NaAuF4 [I4/mcm, #140] by r²SCAN -> calculated smallest direct gap 2.593 eV
BeCdSe2 [P-4m2, #115], biaxially strained by -0.5% in the (001) plane by mTASK -> calculated smallest direct gap 3.247 eV